Calculated properties

With PET-MAD-S 1.6 (machine-learned potential), we obtain for Cd₂InNaSe₄ (space group I-42m) a bulk modulus B of 39 GPa.
Calculations on AlAs₄Ga₃In₂P₂ (space group P1) with GGA-PBEsol yield a bulk modulus B of 68 GPa.
With PET-OMat-S (machine-learned potential), we obtain for AlGa₃N₂P₂ (space group Amm2) a bulk modulus B of 107 GPa.
With MACE-MPA-0 (machine-learned potential), we obtain for GaInSe₃ (space group P6₃/mmc) a bulk modulus B of 54 GPa.
With GGA-PBEsol, we obtain for LiSc2In (space group Cmcm) a bulk modulus B of 57 GPa.
With SevenNet-l3i5 (machine-learned potential), we obtain for KSrP (space group F-43m) a bulk modulus B of 27 GPa.
Calculations on wurtzite ZnSe (space group P63mc) (at 1 GPa) with PET-OMAD-S (machine-learned potential) yield a bulk modulus B of 68 GPa. Experimentally, ZnSe (F-43m) at ambient pressure has a bulk modulus of 61.8 GPa.
Calculations on YScBi2O8 (space group P2) with GGA-PBEsol yield a bulk modulus B of 77 GPa.